DFT results

Task: estimate the r²SCAN with HSE06 band edges result for lithium substituting for zinc in AlAsSeZn [R3m] (remark: further charges may be stable).
Answer: zero phonon line (electron capture at charge 0) 1.90 eV, relaxation energy (electron capture at charge 0) 0.50 eV, mean phonon energy (electron capture at charge 0) 32 meV, lower bound on the Huang Rhys factor (electron capture at charge 0) 15.8, classical barrier to nonradiative capture (electron capture at charge 0) 0.98 eV and emission peak if radiative (electron capture at charge 0) 1.40 eV